Simulation summary

Crystal  Space group  Case  Method  Remark  Result
Ag4Al  C2/m, monoclinic  -  vdW-DF  -  DOS near EF (about ±0.4 eV) 0.271 states/eV per atom
CaRhCoP2  I-4m2, tetragonal  (1 0 0)-oriented surface, 3.9 Å film  HSE06  -  magnetization M 0.11 μ_B/atom
BaScAuSe3  P21/m  neutral Au-on-Sc antisite, 24-atom cell  r2SCAN+SOC  -  theoretical widest band gap in the vicinity of the Fermi level 0.292 eV; theoretical energy of the lowest unoccupied state relative to the highest occupied state 0.091 eV
TiTa2W5  I4/mmm  neutral W vacancy (next to 8 W), 32-atom cell  PBEsol  -  DOS near EF (about ±0.4 eV) 0.868 states/eV per atom
Ir3Si7  Im-3m, cubic  -  r²SCAN  -  theoretical widest band gap in the vicinity of the Fermi level 0.520 eV; theoretical energy of the lowest unoccupied state relative to the highest occupied state 0.520 eV
Li3Ti4O8  C2/m, monoclinic  Hf at the Ti position (Hf_Ti) (site 1 of 3), 12.5% Hf  PBEsol  -  DOS near EF (about ±0.4 eV) 0.255 states/eV per atom
Rb2CdFCl3  Immm  -  HSE06  -  volume per atom 28.2 A^3/atom
Cs2MoOCl5  I4mm, tetragonal  (1 0 0)-oriented surface, 3.6 Å film  LDA  doubtful: it includes the strain energy of another functional's geometry  specific surface energy 0.21 J/m2